Simulation summary

crystal & symmetry & experiment & method & result \\
\hline
SiS2 & P42/nmc & SiS2 (Ibam): cohesive energy 4.21 eV per atom (heats of formation); SiS2 (orthorhombic, Ibam): density 2.02 g/cm³ & DFT-r2SCAN & calculated density 2.33 g/cm3; energy above the convex hull of competing phases 75 meV per atom; cohesion energy 4.21 eV per atom \\
Ba4Ni4CrO3(PO4)(P2O7)3 & P1 & - & r2SCAN+U & calculated density 4.31 g/cm3; energy above the convex hull of competing phases 29 meV per atom \\